ordered Hf0.5Zr0.5O2 (No. 7), aluminum on the hafnium site neighboring a hydrogen interstitial defect, polar orthorhombic phase, Hf and Zr in alternate (001) planes, charge 0, C1 symmetry, local vibrational mode: the highest of 2, mainly a stretch of O-H by r2SCAN meta-GGA => harmonic wavenumber 3487 cm-1, harmonic wavenumber (D in place of the defect's H) 2535 cm-1, harmonic wavenumber (¹⁸O in place of ¹⁶O at an O 0.98 Å from the defect's H) 3476 cm-1
TiBr4 adsorbed on the (0001) face of β-Si3N4 carrying 6.0 × 10¹⁴ cm⁻² NH2 and 6.0 × 10¹⁴ cm⁻² NH, coverage 0.67 per nm², intact by RPBE-D3//r2SCAN+rVV10 (remark: not checked against measurements) => adsorption energy (negative if bound) -0.86 eV
reaction Ta((CH3)3CN)(N(CH3)2)3(NH)* → Ta((CH3)3CN)(N(CH3)2)3* + NH* on N-terminated ε-TaN(10-11) by harmonic transition-state theory on rev-vdW-DF2 (remark: this method missed its lab check on barriers; the saddle has no imaginary mode on a rigid slab; the barrier may be too low, as DFT didn't follow the whole path) => log10 of the forward rate constant in s⁻¹ (200 °C) 9.6, log10 of the forward rate constant in s⁻¹ (300 °C) 10.0, log10 of the forward rate constant in s⁻¹ (400 °C) 10.3, log10 of the backward rate constant in s⁻¹ (300 °C, per site at unit coverages) 5.5
layered hexagonal phase of AlN with a chromium cation fraction of 8.33%, constrained to stay flat, stress-free, one quasi-random Al44Cr4N48 cell by DFT (PBEsol) (remark: not checked against measurements) => lattice constant a 3.318 Å, lattice constant c 4.126 Å
Na2Si2O5 (amorphous), reaction Si-O + H2O → Si-OH + H-O of one molecule with one Si-O bond, at one 1.67 Å bond picked for a low product, with the attacked Si bonded to 4 O, and the leaving O to 2 Si and 1 Na at angles of 92° and 150° to the bond by r2SCAN+rVV10 (remark: a learned potential made the glass; other bonds change too) => zero-point correction to the energy of the molecule beside the bond before it reacts (relative to the free gas and the empty glass) 0.14 eV, zero-point correction to the reaction energy (from the free gas and the empty glass) 0.12 eV
an isolated pair of neutral P and Hf atoms, lowest electronic state found, spin-unrestricted by scalar-relativistic r2SCAN (remark: spin-contaminated, so the true ground state's may differ) => net number of unpaired spins (1.3 Å apart) 1, net number of unpaired spins (1.4 Å apart) 1, net number of unpaired spins (1.5 Å apart) 1
diamond cubic elemental silicon (No. 227), migration of the aluminum interstitial, path: the lowest for long-range travel, charge +1 by r2SCAN meta-GGA (remark: a rival form or path lies close; this method missed its lab check) => lowest principal value of the saddle's elastic dipole less the ground state's orientation average (positive if it expands the crystal) -2.9 eV, middle principal value of the saddle's elastic dipole less the ground state's orientation average (positive if it expands the crystal) -1.5 eV, highest principal value of the saddle's elastic dipole less the ground state's orientation average (positive if it expands the crystal) 7.8 eV
an extra Co atom in organosilicate glass (SiCOH) with one methyl group to each Si, charge 0, mean over cells by r2SCAN+rVV10 on r2SCAN geometries (remark: not checked against measurements; the glass is a bond-switching model; charge or spin leaves the guest in some cells; an electronic state is unsure; a lower path may be missing; a saddle is unconfirmed) => barrier to migrate 10 Å from its lowest site 1.99 eV
MgO (magnesium monoxide) (No. 225), niobium on the magnesium site, charge +3, no free-carrier scattering, 1e20 defects/cm³ by r2SCAN + T-matrix and Boltzmann transport (remark: this method missed its lab check on dopants that give free carriers; the defect's scattering is probably a little low) => lattice thermal conductivity at 200 K 53.7 W/(m K), lattice thermal conductivity at 400 K 28.9 W/(m K), lattice thermal conductivity at 600 K 19.7 W/(m K)
AlN(10-10) with NH2 on every surface Al and H on every surface N, one per atom, reaction N-H* + MoO2Cl2 → N-MoO2Cl* + HCl (first ligand exchange), 0.93 nm² cell by rev-vdW-DF2//r2SCAN+rVV10 (remark: not checked against measurements) => adsorption energy before reaction (negative if bound) -1.36 eV, reaction energy (from the separated reactants to the separated products) -0.07 eV, reaction energy (from the separated reactants to the separated products, at the best site found) -0.35 eV, reaction energy (from the separated reactants to the adsorbed products, before desorption) -1.32 eV, desorption energy of the gaseous product 1.25 eV
Wulff shape of cubic (fluorite, Fm-3m) CeO2, with water at a chemical potential of -1.5 eV from a free molecule's energy at 0 K, built from the faces (100), (110), (111) by r2SCAN+rVV10 (remark: not checked against measurements) => area share of the (111) faces 98 %, area share of the (100) faces 2 %, area share of the (110) faces 0.0 %
SrPd5 (No. 191), averaged over orientations, single crystal with fully diffuse surfaces by PBEsol + a Boltzmann size-effect model (remark: not checked against measurements; its bulk resistivity comes from a calculation that missed its lab check) => thin-film resistivity at 295 K (5 nm thick) 29.3 μΩ cm, thin-film resistivity at 295 K (10 nm thick) 23.7 μΩ cm, thin-film resistivity at 295 K (20 nm thick) 20.9 μΩ cm, thin-film resistivity at 295 K (50 nm thick) 19.2 μΩ cm
amorphous HfO2 with 6.7 OH per nm², reaction O-H* + Hf(NMe2)4 → O-Hf(NMe2)3* + HNMe2 (Hf(NMe2)4 = tetrakis(dimethylamido)hafnium) at a full inhibitor layer of hexamethyldisilazane (bound by SiMe3(NHSiMe3) + H* → SiC3H9* + SiC3H11N; 2.5 per nm²), 1.19 nm² cell by ωB97M-V//r2SCAN+rVV10 (remark: not checked against measurements; one patch of a glass that a learned potential made; the top may be a constrained point on the way into the layer) => transition-state energy (relative to the separated reactants) 0.65 eV, activation barrier (from the adsorbed state) 1.57 eV, shift of the transition-state energy by the inhibitor (inhibited less uninhibited surface, each at its best site) 2.78 eV
the reaction SiH3SiH2* → SiH3* + SiH2* on Si-terminated C54-TiSi2(111) by optB88-vdW//rev-vdW-DF2 (remark: the same calculation in rev-vdW-DF2 missed its lab check) => activation barrier from the adsorbed reactant 0.25 eV
V_O defect in the interface region of a-HfO2 on a-In3GaZn2O8, 6.4 Å into the amorphous In3GaZn2O8 from interface 1, at a site bonded to 1 Ga + 2 In + 1 Zn by HSE06 hybrid DFT (remark: one site in one model; shallow levels aren't counted; a lower structure may be missing) => stable charge across the gap of amorphous In3GaZn2O8 2 e
Cu (111), bare, reaction Hf(OtBu)4 → Hf(OtBu)3* + OtBu* (Hf(OtBu)4 = tetrakis(tert-butoxo)hafnium) at a full inhibitor layer of 3-hexyne (bound by hexyne → C6H9* + ½ H2; 2.7 per nm²), less one molecule per cell,, 1.48 nm² cell by optB88-vdW//r2SCAN+rVV10 (remark: not checked against measurements; the inhibitors move aside, over an unknown barrier) => transition-state energy (relative to the separated reactants) 0.85 eV, activation barrier (from the adsorbed state) 2.22 eV, shift of the transition-state energy by the inhibitor (inhibited less uninhibited surface, each at its best site) 1.61 eV, reaction energy (from the separated reactants to the adsorbed products) -0.11 eV
interstitial N at the coincidence interface of tetragonal WSi2(110) with N-terminated TiN(111), one solute atom per 0.71 nm², matched at 4:9 surface cells, rotated by 0.2°, TiN strained by 1.2% and 0.4% by r2SCAN meta-GGA (remark: not checked against measurements; an idealized interface, with no sites tried inside the TiN) => segregation energy from an interstitial site in bulk WSi2 (negative if bound) (most stable site) -3.75 eV
bare Mo(110), surface Mo atom (bonded to 10 Mo, and to N of the adsorbate; 0.1 Å above the adsorbate-free surface's top heavy atom; one of 3 alike) beside the adsorbed product of the step Hf(NMe2)4 → Hf(NMe2)3* + NMe2*, coverage 0.89 per nm² by r2SCAN+rVV10 (remark: the product may have lower forms) => shortest bond length Mo-Mo 2.66 Å, longest bond length Mo-Mo 3.20 Å, bond length Mo-N (to the adsorbate) 2.18 Å
La-doped HfO2/SiO2 on Si(001), O atom (bonded to 1 Si at 1.61 Å and 1 Hf at 1.96 Å with an angle of 133°; 1.3 Å into the amorphous SiO2 from the SiO2/HfO2 interface nearest the channel's lower face) in a stack by HSE06 ΔSCF (remark: atoms' shifts narrowly missed their lab check; one small model of the interface) => core-level O 1s binding-energy shift (relative to the mean line inside the amorphous SiO2 on the channel's upper face) -1.10 eV
polar orthorhombic (Pca21) ZrO2 with Al on 6.25% of the cation sites and compensating vacancies on 1.56% of the O sites, (111) film at 0% biaxial strain, one quasi-random Zr30Al2O63 cell by DFT-LDA (remark: not checked against measurements) => mean static permittivity (at fixed strain) 29.6, static permittivity normal to the film (at fixed strain) 32.5, mean optical permittivity 5.37, static permittivity along the long axis a (at fixed strain) 21.3, static permittivity along b (at fixed strain) 27.7, static permittivity along the polar axis c (at fixed strain) 39.7
amorphous InZnO_x (In/Zn = 5/1), O atom (bonded to 3 In; 2.01 Å from the defect) at interstitial H (charge +1; as a hydroxyl; nearest metals In at 2.4 Å, In at 2.5 Å, In at 2.6 Å, In at 2.8 Å and In at 3.3 Å) by LAK on r2SCAN geometries (remark: such values missed their lab check; a learned potential made the glass) => quadrupole coupling C_Q of ¹⁷O -1.92 MHz
gaseous Rh(C6H10O)(C5H5) (C6H10O has SMILES C=CCOCC=C), from the crystal with space group P21/c, 4 formula units per primitive cell, hypothetical packing copied from the Co analogue by rev-vdW-DF2 => dipole moment 2.05 D, mean Rh-C bond length 2.197 Å
wurtzite BaO, stress-free, space group P63/mmc by HSE06 on r2SCAN+rVV10 geometries (remark: not checked against measurements; the wurtzite cell's phonons weren't tested) => calculated band gap 3.51 eV
InP (F-43m), twin lamella three spacings thick on (111), both faces together by HSE06 on r2SCAN geometries => step in an electron's potential energy across the fault (going towards the cation face) 0.038 eV
α-cristobalite SiO2(101) slab with single (Q3) silanols at a coverage of 4.9 nm⁻², Hf atom (in Cl3GaHHfO2; bonded to O and 3 Cl, and to O of the surface) of the adsorbed product of the step Ga-O-H* + HfCl4 → Ga-O-HfCl3* + HCl (earlier: GaMe3 binds at O-H and loses Me as CH4, then H2O replaces the grafted group's Me with OH, releasing CH4 (twice)), coverage 0.61 per nm² by r2SCAN on r2SCAN+rVV10 geometries (remark: the product may have lower forms) => Bader charge of Hf (ground state) 2.44 e, Bader charge of Hf (with the core hole, counting its charge) 2.49 e, adsorbate's gain of Bader electrons with the core hole (which overstates the charge transfer) 0.14
amorphous mixed oxide of indium, gallium and zinc in the atomic proportions 3:1:2, In atom (with a share of the trapped electrons; neighbours O at 2.07, 2.22 and 2.39 Å; nearest metal Zn at 2.75 Å; 1.7 Å from the defect) at an O vacancy (charge 0; the missing O was bonded to 1 In, 2 Ga and 1 Zn; nearest metals In at 1.7 Å, Ga at 2.0 Å, Zn at 2.1 Å, Ga at 2.2 Å and In at 3.7 Å) by HSE06 ΔSCF on r2SCAN geometries (remark: not checked against measurements; a learned potential made the glass; it may ionize in a larger cell) => core-level In 3d binding-energy shift (relative to its element's mean in the defect-free film) -0.74 eV
a-Ga2O3, O atom (bonded to 3 Ga at 1.82 to 1.97 Å), defect-free, quenched sample 2 by r2SCAN meta-GGA (remark: such values missed their lab check; a learned potential made the glass) => quadrupole coupling C_Q of ¹⁷O 6.26 MHz, field-gradient asymmetry η 0.23
InGaZnO4 (P2/m), interstitial Ga, Ga and Zn ordered in rows, charge +2, spin 1/2, about Cs symmetry, nucleus: Zn with 5 O at 1.93 to 2.14 Å, 4.81 Å from the atom with the most spin, mean of 2 alike by r2SCAN on HSE06 geometries (remark: this charge is never the stable one; the isotropic part lacks core polarization) => isotropic ⁶⁷Zn hyperfine coupling a 10.0 MHz, axial ⁶⁷Zn hyperfine coupling b (A∥ = a + 2b) 0.28 MHz
CoSi2 (cobalt disilicide) (No. 225), platinum on the silicon site by r2SCAN meta-GGA => relaxation volume (192-site supercell) 5.8 Å³, distance from the defect atom to the nearest Co atom 2.37 Å, Bader charge of the Pt defect atom -0.69 e
the sublimation Hf2(hmds)2(NMe2)4Cl2(s) → Hf2(hmds)2(NMe2)4Cl2(g), molecular crystal, space group C2/c, 2 formula units per primitive cell by rev-vdW-DF2 (remark: this method missed its lab check on differences between like compounds; this functional's sublimation energies depend on the pseudopotentials) => static sublimation energy (no vibrations) 171.7 kJ/mol, sublimation enthalpy at 298 K (estimated as the static energy minus 2RT) 166.8 kJ/mol, energy to separate the crystal into unrelaxed molecules 182.1 kJ/mol, energy change of a free molecule on relaxing from its shape in the crystal -10.4 kJ/mol
zinc-blende carborundum, argon interstitial defect, in the growth that favours it most, with chemical potentials relative to the elements of 0 eV for Ar by r2SCAN with HSE06 band edges (remark: a lower state may be missing; not checked against measurements) => formation energy with Fermi level at valence band top (charge +2) 11.60 eV, formation energy with Fermi level at valence band top (charge +1) 13.02 eV, formation energy with Fermi level at valence band top (charge 0) 15.15 eV, formation energy with Fermi level in mid gap 13.83 eV
elementary step cyclo[CH(SiI2)CHCHCHCH]* → cyclo[CH(SiI)CHCHCHCH]* + I* over Si-terminated RhSi(011) (MnP structure, lattice parameters b < a < c) by optB88-vdW//rev-vdW-DF2 (remark: the same calculation in rev-vdW-DF2 missed its lab check) => activation barrier from the adsorbed reactant 0.18 eV